* Al3As2P (space group #9), (010)-oriented surface, d_slab = 11.9 Å: DFT-PBEsol valence band maximum below the vacuum level 5.44 eV
* GeO4Zr (space group #119), (100)-oriented surface, d_slab = 5.8 Å: DFT-PBE valence band maximum below the vacuum level 6.37 eV